Computed values

Formula; Symmetry; Case; Method; Result
GeSbBr8; P42/nnm; -; r²SCAN+rVV10; enthalpy of formation -0.5 eV atom⁻¹
Ge2Bi5; P1; -; r²SCAN+rVV10; enthalpy of formation 0.1 eV atom⁻¹
PmP2O6Br; P21/c; -; r²SCAN+rVV10; "mass density 3.97 g/cm^3; signed distance to the hull of all other phases (positive above) 29 meV atom⁻¹"
Bi4O5S; Pcc2; -; r²SCAN+rVV10; mean atomic volume 17 Å3/atom
Al2Mn3B3; Cmcm; double counting: fixed, bands: pbesol, kelvin: 600; PBEsol+DMFT at 600 K with a fixed double counting, paramagnetic; "Eg (DMFT, paramagnetic) 0.0 eV; DMFT mass enhancement 1/Z 2.17; DMFT electronic specific heat coefficient per formula unit 52.5 mJ/(mol K²); largest screened local moment along one axis from paramagnetic DMFT 0.91 μB; largest instantaneous local magnetic moment along one axis from DMFT 2.07 μB"
Ga2SrGeSiO8; P-1; -; DFT-r2SCAN; "shear modulus G 21 GPa; Young modulus 59 GPa"
TaGa2O3; P1; -; DFT-r2SCAN; enthalpy of formation -2.0 eV atom⁻¹
Be21Fe4B3; R-3m; -; r²SCAN, harmonic; "lowest zone-centre optical mode frequency calculated with r2SCAN (negative if imaginary) 61 1/cm; ω_max(Γ) (r2SCAN, no LO-TO splitting) 992 1/cm; r2SCAN minimum phonon frequency ω_min over cell-doubling modes (< 0 if imaginary) 31 1/cm; frequency of the most unstable phonon mode from r2SCAN (negative, or 0 if all modes are stable) 0 1/cm; upper limit of the r2SCAN phonon spectrum 992 1/cm; phonon DOS centroid (r2SCAN) 493 1/cm"
Ba2SiB2F14; C2/m; -; DFT-r2SCAN; enthalpy of formation -3.6 eV atom⁻¹
MnCs2S2; Ibam; -; DFT-HSE06; enthalpy of formation -1.3 eV atom⁻¹
ordered Ba0.4Sr0.6O; C2/m; -; DFT-r2SCAN; enthalpy of formation -2.9 eV atom⁻¹
Ba2OI2; Ibam; -; DFT-r2SCAN; calculated band gap 3.4 eV